Simulation summary

Within r2SCAN, IrLaPO [P4/nmm] is found to have an unscreened Drude ħω_p of 3.31 eV, a minimum Drude plasma frequency over polarization directions of 0.66 eV, an energy of the lowest-lying plasmon of 4.40 eV, a threshold photon energy ħω_ib for interband absorption of 0.47 eV, a width of the transparent window on the high-energy side of the plasmon of 0.00 eV and a solar absorptance αs (opaque) of 64 %.